DFT results

1. Zr3O2 (space group R-3m): r2SCAN+rVV10 E_form -2.17 eV/atom
2. tetragonal PbTe3 (space group P4/mmm): r2SCAN+rVV10 bulk elastic modulus 49 GPa
3. monoclinic Sn2AgSb3 (space group Cc): r2SCAN+rVV10 bulk elastic modulus 47 GPa
4. monoclinic AlGaS3 (space group Cc), gap: HSE06, wavelength: 589, thickness: 500: r2SCAN with independent particles and HSE06's gap, where absorption reaches 1 per μm photon energy at which the absorption coefficient reaches 1 μm⁻¹ 3.45 eV